DFT results

Formula, Space group, Functional, Result
orthorhombic BaFe2O4, No. 36, HSE06 hybrid DFT, calculated bandgap energy 4.65 eV
CaPb2O2Cl2, C2/m, r2SCAN+rVV10, rate of change of the band gap with pressure -106 meV/GPa; calculated dE_g/d ln V 3.00 eV; calculated volume deformation potential of the minimum direct band gap 1.89 eV; bulk modulus of elasticity 28.1 GPa
monoclinic Pt8Ga2Ge, No. 12, r2SCAN meta-GGA, unscreened Drude plasma energy 3.64 eV; minimum Drude plasma frequency over polarization directions 2.90 eV; lowest bulk plasmon energy 20.14 eV; Q_LSP (−ε′/ε″) at 633 nm 0.18; fraction of incident sunlight absorbed by an opaque specimen 39 %; visible transmittance T_vis at a film thickness of 10 nm 22 %
hexagonal Y3CuSiSe7, No. 173, r2SCAN meta-GGA, silicon electric field gradient (Vzz) -0.67 ×10²¹ V/m²; EFG asymmetry (Si) 0.00
rhombohedral Li8PdO6, No. 148, r2SCAN shifted to the HSE06 gap, threshold energy for direct absorption of 1 per micrometer 3.62 eV; calculated optical absorption onset relative to Eg 0.10 eV; threshold energy for direct absorption of 10 per micrometer 3.86 eV; optical absorption coefficient for vertical transitions at a wavelength of 589 nm 0.00 per μm; η_max of an ideal 0.5 μm thick solar cell (direct transitions only) 0.9 %
Nb2Co2AlBi, I-42d, r2SCAN meta-GGA, elastic tensor component C11 301 GPa; elastic tensor component C12 93.1 GPa; elastic tensor component C13 88.4 GPa; elastic tensor component C33 292 GPa; elastic tensor component C44 72.9 GPa; elastic tensor component C66 74.9 GPa
RbCuO, I4/mmm, r2SCAN meta-GGA, n(Rb 4p) per atom summed over filled states 6.0; DOS-weighted average of E − E_VBM over occupied Rb 4p states -11.27 eV; n(Cu 3d) per atom summed over filled states 9.6; DOS-weighted average of E − E_VBM over occupied Cu 3d states -1.81 eV; n(O 2p) per atom summed over filled states 5.3; DOS-weighted average of E − E_VBM over occupied O 2p states -3.38 eV
monoclinic Ba2Ag2Al, No. 15, r2SCAN meta-GGA, elastic tensor component C44 10.1 GPa; elastic tensor component C55 17.6 GPa; elastic tensor component C66 11.6 GPa; elastic tensor component C15 -3.9 GPa; elastic tensor component C25 0.4 GPa; elastic tensor component C35 -4.1 GPa
tetragonal MgPd5Ag2, No. 139, r2SCAN meta-GGA, mean imaginary part of the interband dielectric function from 800 to 2500 nm 43
tetragonal NiAl3, No. 86, r2SCAN meta-GGA, CIELAB lightness 85; colour parameter a* 1; CIE b* 1; CIELAB chroma C* 1
hexagonal AgAuGa, No. 187, r2SCAN meta-GGA, DOS at EF 0.30 per eV per atom
monoclinic RbCaCuCl4, No. 11, r2SCAN with spin–orbit coupling, valence-band spin splitting Δv 0.00 meV; valence-band linear Rashba/Dresselhaus spin-splitting coefficient 0.00 eV Å; conduction-electron spin splitting 0.00 meV; spin-splitting parameter α of the conduction band 0.00 eV Å
orthorhombic Ca3LaMg2, No. 26, r2SCAN meta-GGA, average Bader volume per Ca atom 20.5 Å³; average Bader volume per La atom 41.1 Å³; average Bader volume per Mg atom 53.4 Å³
trigonal Sr3ScNb2O9, No. 164, r2SCAN meta-GGA, ε1 at 633 nm 2.0; Im(ε) at 633 nm 0.46
SrMgZnF6, P-31c, r2SCAN meta-GGA, K0 74 GPa
orthorhombic MgPd2In3, No. 63, r2SCAN meta-GGA, ε1 at 633 nm -12; Im(ε) at 633 nm 21
cubic Co2PtSe4, No. 227, r2SCAN meta-GGA, K0 119 GPa
K3Fe2O4, Fdd2, r2SCAN meta-GGA, Curie transition temperature 297 K; MFA critical temperature Tc 506 K; Curie–Weiss temperature -501 K; magnon energy bandwidth 72 meV; spin-wave stiffness coefficient 984 meV Å²; exchange stiffness 2.7 pJ/m
hexagonal Th6TcIn2, No. 189, r2SCAN meta-GGA, "ωp 3.36 eV; rms band velocity at the Fermi level 3.98 ×10⁵ m/s; ρλ 18.7 ×10⁻¹⁶ Ω m²; ωp,min 2.58 eV; Drude plasma energy (maximum over directions) 4.52 eV; resistivity scaling figure of merit ρλ for the best axis 11.1 ×10⁻¹⁶ Ω m²"
Sc2MnAl, P4/mmm, r2SCAN meta-GGA, CIELAB lightness 74; colour parameter a* -1; CIE b* 1; CIELAB chroma C* 1
monoclinic KSnVO5, No. 15, r2SCAN meta-GGA, band gap Eg neglecting spin-orbit coupling (r2SCAN) 2.69 eV
orthorhombic TlTiO(PO4), No. 52, r2SCAN meta-GGA, calculated bandgap energy 2.68 eV
RbLaMgSe3, Cmcm, r2SCAN+rVV10, hole effective mass along a 1.1 m₀; hole eff. mass (b direction) 4.5 m₀; hole eff. mass (c direction) 9.3 m₀
rhombohedral HfTiC2, No. 166, HSE06 hybrid DFT, calculated bandgap energy 0.00 eV
MgHf3Rh4, R-3m, r2SCAN meta-GGA, reflection dip wavelength λ_dip 530 nm; reflectivity at the bottom of the spectral dip 33 %
orthorhombic Rb2AgCuF8, No. 71, r2SCAN shifted to the HSE06 gap, refractive index n (λ → ∞) 1.64; ε∞ 2.68; index of refraction n for 589 nm light 1.67; optical birefringence (λ → ∞) 0.325; Δn at 589 nm 0.369; Abbe number 24
cubic La3PI3, No. 214, r2SCAN+rVV10, mean Bader charge on lanthanum atoms 1.46 e; mean Bader charge on phosphorus atoms -2.07 e; mean Bader charge on iodine atoms -0.77 e
tetragonal KNaTa2O6, No. 123, r2SCAN meta-GGA, enthalpy of formation -2.90 eV atom⁻¹
tetragonal Sc2Ru5SnB2, No. 127, r2SCAN meta-GGA, N(EF) with SOC 0.78 per eV per atom
trigonal SrRhAsO6, No. 149, r2SCAN shifted to the HSE06 gap, refractive index for 589 nm light polarised normal to the c axis 1.56; refractive index n in the crystallographic c direction at λ = 589 nm 2.38
monoclinic Nb4P2S21, No. 5, r2SCAN+rVV10, rate of change of the band gap with pressure -48.7 meV/GPa; calculated dE_g/d ln V 0.83 eV; calculated volume deformation potential of the minimum direct band gap 0.83 eV; bulk modulus of elasticity 17.1 GPa
LaBiO3, P21/m, r2SCAN meta-GGA, mean atomic volume 17.1 A^3/atom